HSE gives a Si–N defect pair (Si$_{La}$–N$_{O}$) in hexagonal La$_{2}$O$_{3}$ in P$\bar{3}$m1 (charge +3, spin 1/2, on the O site with 4 La at a mean 2.39 Å, about C1 symmetry, nucleus: La with 7 O at 2.30 to 2.86 Å, 3.63 Å from the atom with the most spin) a net unpaired spin inside the atomic Voronoi polyhedron of 0.003 electrons, a local p-channel spin population (PAW-sphere projection) of 0.001 electrons and a f-projected spin magnetization within the atom's PAW sphere of 0.001 electrons. r2SCAN on HSE06 geometries gives a Mg–Fe defect pair (Mg$_{Ga}$–Fe$_{Ga}$) in β-Ga$_{2}$O$_{3}$ in C2/m (charge +1, spin 3/2, on the Ga site with 6 O at a mean 2.00 Å and the Ga site with 6 O at a mean 2.00 Å, about C1 symmetry, nucleus: Fe with 6 O at 1.75 to 1.98 Å, part of the defect and with the most spin) (remark: the ground state is unsure) a net unpaired spin inside the atomic Voronoi polyhedron of 2.487 electrons. PBEsol on HSE06 geometries gives Au replacing Sn in rutile SnO$_{2}$ (charge 0, spin 1/2, about C2h symmetry, nucleus: Au with 6 O at 2.01 to 2.20 Å, part of the defect and with the most spin) a net unpaired spin inside the atomic Voronoi polyhedron of 0.388 electrons. r2SCAN on HSE06 geometries gives vanadium replacing Al in w-AlN (charge -1, spin 3/2, about C1 symmetry, nucleus: Al with 4 N at 1.86 to 1.91 Å, 3.03 Å from the atom with the most spin) a net unpaired spin inside the atomic Voronoi polyhedron of 0.007 electrons. HSE predicts that a S–B defect pair (S$_{C}$–B$_{C}$) in 4H-SiC in P6$_{3}$mc (4H polytype, charge 0, spin 1/2, on the hexagonal site of C and the quasi-cubic site of C, about C1 symmetry, nucleus: Si with 4 C at 1.88 to 1.90 Å, 2.73 Å from the atom with the most spin) (remark: probably depends on the cell's size) has a net unpaired spin inside the atomic Voronoi polyhedron of 0.059 electrons, a local p-channel spin population (PAW-sphere projection) of 0.004 electrons and an atomic d spin population ρ$_{d}$ (PAW sphere) of 0.013 electrons. DD-PBE0 on HSE06 geometries predicts that a Se–Ge defect pair (Se$_{Si}$–Ge$_{Si}$) in diamond cubic Si (charge +1, spin 1/2, about C3v symmetry, nucleus: Si with 4 Si at 2.36 Å, 8.13 Å from the atom with the most spin, mean of 6 alike) (remark: probably depends on the cell's size) has a net unpaired spin inside the atomic Voronoi polyhedron of 0.005 electrons. PBEsol on HSE06 geometries predicts that a Ge–Ge defect pair (Ge$_{Si}$–Ge$_{Si}$) in beta-Si$_{3}$N$_{4}$ in P6$_{3}$/m (charge -1, spin 1/2, about C1 symmetry, nucleus: Ge with 4 N at 1.87 to 1.93 Å, part of the defect and with the most spin) (remark: this charge is never the stable one) has a net unpaired spin inside the atomic Voronoi polyhedron of 0.310 electrons. DD-PBE0 on HSE06 geometries gives Hf on Zr's site next to Ti on Zr's site in monoclinic ZrO2 in P21/c (charge -2, spin 1, about C1 symmetry, nucleus: Hf with 7 O at 2.08 to 2.27 Å, part of the defect, 3.4 Å from the atom with the most spin) a net unpaired spin inside the atomic Voronoi polyhedron of 0.009 electrons. HSE predicts that a H–Zr defect pair (H$_{i}$–Zr$_{Hf}$) in monoclinic HfO$_{2}$ (charge 0, spin 1/2, about C1 symmetry, nucleus: Hf with 7 O at 2.05 to 2.25 Å, 3.34 Å from the atom with the most spin) (remark: this charge is never the stable one) has a net unpaired spin inside the atomic Voronoi polyhedron of 0.025 electrons, an integrated s spin density inside the atomic PAW sphere of 0.001 electrons and an atomic d spin population ρ$_{d}$ (PAW sphere) of 0.024 electrons. HSE gives P on In's site next to Si on In's site in zinc-blende InP in F-43m (charge +2, spin 1/2, about Cs symmetry, nucleus: In with 4 P at 2.54 to 2.63 Å, 6.7 Å from the atom with the most spin) a net unpaired spin inside the atomic Voronoi polyhedron of 0.025 electrons, an integrated s spin density inside the atomic PAW sphere of 0.006 electrons, a local p-channel spin population (PAW-sphere projection) of 0.019 electrons and an atomic d spin population ρ$_{d}$ (PAW sphere) of 0.004 electrons. HSE gives a substitutional Au dopant in diamond-cubic Ge in Fd$\bar{3}$m (at the measured lattice, charge 0, spin 1/2, about Cs symmetry, nucleus: Ge with 4 Ge at 2.43 to 2.46 Å, 4.73 Å from the atom with the most spin, mean of 2 alike) (remark: sensitive to the k-mesh) a net unpaired spin inside the atomic Voronoi polyhedron of 0.018 electrons, an integrated s spin density inside the atomic PAW sphere of 0.002 electrons and a local p-channel spin population (PAW-sphere projection) of 0.010 electrons. HSE gives Tc on In's site in bixbyite In2O3 in Ia-3 (charge +3, spin 1/2, on the In site with 6 O at a mean 2.19 Å, about C2 symmetry, nucleus: Tc with 6 O at 1.78 to 2.18 Å, part of the defect and with the most spin) a net unpaired spin inside the atomic Voronoi polyhedron of 0.780 electrons, an integrated s spin density inside the atomic PAW sphere of 0.003 electrons, a local p-channel spin population (PAW-sphere projection) of 0.002 electrons, an atomic d spin population ρ$_{d}$ (PAW sphere) of 0.754 electrons and a f-projected spin magnetization within the atom's PAW sphere of 0.001 electrons. r2SCAN on HSE06 geometries gives a Sn–Cd defect pair (Sn$_{Ga}$–Cd$_{Ga}$) in α-GaN (charge +1, spin 1/2, about Cs symmetry, nucleus: Sn with 4 N at 2.02 to 2.05 Å, part of the defect, 5.2 Å from the atom with the most spin) a net unpaired spin inside the atomic Voronoi polyhedron of 0.001 electrons. DD-PBE0 on HSE06 geometries gives a H–Y defect pair (H$_{i}$–Y$_{Hf}$) in HfZrO$_{4}$ in Pc (polar orthorhombic phase, Hf and Zr in alternate (001) planes, charge -1, spin 1/2, about C1 symmetry, nucleus: Hf with 7 O at 2.06 to 2.20 Å, 3.38 Å from the atom with the most spin) (remark: this charge is never the stable one) a net unpaired spin inside the atomic Voronoi polyhedron of 0.043 electrons. HSE gives Ga on Al's site next to Y on Al's site in alpha-Al2O3 in R-3c (charge -1, spin 1/2, about C1 symmetry, nucleus: Ga with 4 O at 1.88 to 2.23 Å, part of the defect and with the most spin) (remark: this charge is never the stable one) a net unpaired spin inside the atomic Voronoi polyhedron of 0.414 electrons, an integrated s spin density inside the atomic PAW sphere of 0.340 electrons, a local p-channel spin population (PAW-sphere projection) of 0.061 electrons and an atomic d spin population ρ$_{d}$ (PAW sphere) of 0.002 electrons. PBEsol on HSE06 geometries predicts that a S–C defect pair (S$_{O}$–C$_{Si}$) in low quartz (SiO$_{2}$) (charge -1, spin 1/2, about C1 symmetry, nucleus: Si with 4 O at 1.60 to 1.62 Å, 2.92 Å from the atom with the most spin) (remark: a lower, rearranged state exists) has a net unpaired spin inside the atomic Voronoi polyhedron of 0.022 electrons. PBEsol on HSE06 geometries predicts that Ni replacing Y in bixbyite Y$_{2}$O$_{3}$ (charge -2, spin 1/2, on the Y site with 6 O at a mean 2.28 Å, about C1 symmetry, nucleus: Y with 6 O at 2.22 to 2.33 Å, 3.24 Å from the atom with the most spin) has a net unpaired spin inside the atomic Voronoi polyhedron of -0.009 electrons. r2SCAN on HSE06 geometries predicts that a Mg–Be defect pair (Mg$_{C}$–Be$_{C}$) in cubic diamond (C) (charge +1, spin 1/2, about Cs symmetry, nucleus: C with 4 C at 1.53 to 1.55 Å, 2.37 Å from the atom with the most spin, mean of 2 alike) has a net unpaired spin inside the atomic Voronoi polyhedron of 0.031 electrons. HSE predicts that interstitial Co in zinc-blende SiGe in F-43m (an ordered alloy, charge +1, spin 1, about Td symmetry, nucleus: Si with 4 Ge at 2.40 to 2.44 Å and 1 Co at 2.45 Å, 2.45 Å from the atom with the most spin, mean of 4 alike) has a net unpaired spin inside the atomic Voronoi polyhedron of 0.023 electrons, an integrated s spin density inside the atomic PAW sphere of 0.001 electrons, a local p-channel spin population (PAW-sphere projection) of 0.014 electrons and an atomic d spin population ρ$_{d}$ (PAW sphere) of -0.003 electrons. r2SCAN on HSE06 geometries gives a H–vacancy defect pair (H$_{i}$–Va$_{Ga}$) in zinc-blende GaP (charge -1, spin 1/2, about Cs symmetry, nucleus: P with 3 Ga at 2.35 to 2.36 Å, with the most spin) a net unpaired spin inside the atomic Voronoi polyhedron of 0.537 electrons. DD-PBE0 on HSE06 geometries gives interstitial Fe in zinc-blende GaAs in F-43m (charge +1, spin 3/2, about C3v symmetry, nucleus: Ga with 4 As at 2.45 to 2.47 Å, 4.75 Å from the atom with the most spin, mean of 3 alike) a net unpaired spin inside the atomic Voronoi polyhedron of 0.007 electrons. PBEsol on HSE06 geometries predicts that Ag on Zn's site next to N on O's site in wurtzite ZnO in P63mc (charge +3, spin 1/2, about Cs symmetry, nucleus: Ag with 2 O at 2.00 Å and 1 N at 2.04 Å, part of the defect, 2.04 Å from the atom with the most spin) has a net unpaired spin inside the atomic Voronoi polyhedron of 0.000 electrons. r2SCAN on HSE06 geometries predicts that B on Si's site next to N on O's site in Si2N2O in Cmc21 (charge -1, spin 1/2, about C1 symmetry, nucleus: Si with 4 N at 1.69 to 1.75 Å, 1.69 Å from the atom with the most spin) has a net unpaired spin inside the atomic Voronoi polyhedron of 0.011 electrons.